Computed values

Within MS2, a sheet of AlBN2 (remark: doubtful: it includes the strain energy of another functional's geometry) is found to have a ΔE_mix vs. isostructural 2D BN and 2D AlN of 302.8 meV per atom.
A sheet of AlB3N4 was studied in LDA (remark: doubtful: the cell and its end members may not have kept one structure), where its ΔE_mix vs. isostructural 2D BN and 2D AlN equals 265.2 meV per atom.